Computed values

We ran r2SCAN+SOC on monoclinic Na2BaThF8 (space group C2, No. 5) and found that its spin splitting ΔE_VB is 25 meV, its valence-band spin-splitting constant is 0.14 eV Å, its spin-orbit-induced spin splitting in the conduction band is 0.00 meV and its conduction-band spin-splitting coefficient α is 0.09 eV Å.

We ran r2SCAN+SOC on rhombohedral K8H3Cl4F (space group R-3m, No. 166) and found that its spin splitting ΔE_VB is 0.00 meV, its valence-band spin-splitting constant is 0.00 eV Å, its spin-orbit-induced spin splitting in the conduction band is 0.00 meV and its conduction-band spin-splitting coefficient α is 0.00 eV Å.

We ran r2SCAN+SOC on orthorhombic C4H7ClN2Na2O4S (space group Imma, No. 74) and found that its spin splitting ΔE_VB is 0.00 meV, its valence-band spin-splitting constant is 0.00 eV Å, its spin-orbit-induced spin splitting in the conduction band is 0.00 meV and its conduction-band spin-splitting coefficient α is 0.00 eV Å.

We ran r2SCAN+SOC on monoclinic CdAl2Se2S2 (space group C2, No. 5) and found that its spin splitting ΔE_VB is 16 meV, its valence-band spin-splitting constant is 0.17 eV Å, its spin-orbit-induced spin splitting in the conduction band is 0.00 meV and its conduction-band spin-splitting coefficient α is 0.10 eV Å.

When Sr3Al2Bi4 (space group C2/c) is calculated with r2SCAN+SOC, the spin splitting ΔE_VB is 0.00 meV, the valence-band spin-splitting constant is 0.00 eV Å, the spin-orbit-induced spin splitting in the conduction band is 0.00 meV and the conduction-band spin-splitting coefficient α is 0.00 eV Å.

We ran r2SCAN+SOC on tetragonal ordered Hg0.5Cd0.5Te (space group I-42d, No. 122) and found that its spin splitting ΔE_VB is 4 meV, its spin-orbit-induced spin splitting in the conduction band is 0.00 meV and its conduction-band spin-splitting coefficient α is 0.30 eV Å.

We ran r2SCAN+SOC on monoclinic C6H5FN2O2 (space group P21/c, No. 14) and found that its spin splitting ΔE_VB is 0.00 meV, its valence-band spin-splitting constant is 0.00 eV Å, its spin-orbit-induced spin splitting in the conduction band is 0.00 meV and its conduction-band spin-splitting coefficient α is 0.00 eV Å.

When rhombohedral Rb2Pd3PtO6 (space group R-3m, No. 166) is calculated with r2SCAN+SOC, the spin splitting ΔE_VB is 0.00 meV, the valence-band spin-splitting constant is 0.00 eV Å, the spin-orbit-induced spin splitting in the conduction band is 0.00 meV and the conduction-band spin-splitting coefficient α is 0.00 eV Å.

We ran r2SCAN+SOC on triclinic C18H18Br2N2O2 (space group P-1, No. 2) and found that its spin splitting ΔE_VB is 0.00 meV, its valence-band spin-splitting constant is 0.00 eV Å, its spin-orbit-induced spin splitting in the conduction band is 0.00 meV and its conduction-band spin-splitting coefficient α is 0.00 eV Å.

We ran r2SCAN+SOC on tetragonal K3ZnF5 (space group I4/mcm, No. 140) and found that its spin splitting ΔE_VB is 0.00 meV, its valence-band spin-splitting constant is 0.00 eV Å, its spin-orbit-induced spin splitting in the conduction band is 0.00 meV and its conduction-band spin-splitting coefficient α is 0.00 eV Å.

We ran r2SCAN+SOC on tetragonal CaHfV2O8 (space group I-4m2, No. 119) and found that its spin splitting ΔE_VB is 0.00 meV and its spin-orbit-induced spin splitting in the conduction band is 0.00 meV.

We ran r2SCAN+SOC on monoclinic Ba2AlGeP (space group P21/m, No. 11) and found that its spin splitting ΔE_VB is 0.00 meV, its valence-band spin-splitting constant is 0.00 eV Å, its spin-orbit-induced spin splitting in the conduction band is 0.00 meV and its conduction-band spin-splitting coefficient α is 0.00 eV Å.

We ran r2SCAN+SOC on Cu2HfTe2Se (space group C2/m) and found that its spin splitting ΔE_VB is 0.00 meV, its valence-band spin-splitting constant is 0.00 eV Å, its spin-orbit-induced spin splitting in the conduction band is 0.00 meV and its conduction-band spin-splitting coefficient α is 0.00 eV Å.

We ran r2SCAN+SOC on triclinic C20H18N2O2S2 (space group P-1, No. 2) and found that its spin splitting ΔE_VB is 0.00 meV, its valence-band spin-splitting constant is 0.00 eV Å, its spin-orbit-induced spin splitting in the conduction band is 0.00 meV and its conduction-band spin-splitting coefficient α is 0.00 eV Å.

We ran r2SCAN+SOC on monoclinic Ca3PBr3 (space group P21/m, No. 11) and found that its spin splitting ΔE_VB is 0.00 meV, its valence-band spin-splitting constant is 0.00 eV Å, its spin-orbit-induced spin splitting in the conduction band is 0.00 meV and its conduction-band spin-splitting coefficient α is 0.00 eV Å.

We ran r2SCAN+SOC on triclinic C15H17NO2 (space group P-1, No. 2) and found that its spin splitting ΔE_VB is 0.00 meV, its valence-band spin-splitting constant is 0.00 eV Å, its spin-orbit-induced spin splitting in the conduction band is 0.00 meV and its conduction-band spin-splitting coefficient α is 0.00 eV Å.